Computed values

With r²SCAN, we obtain for K2CdTiO4 in I-4 (+3.38% shear strain between [001] and [110]) a strain energy of 1.352 meV atom⁻¹ and a shear component of the stress tensor of 0.740 GPa.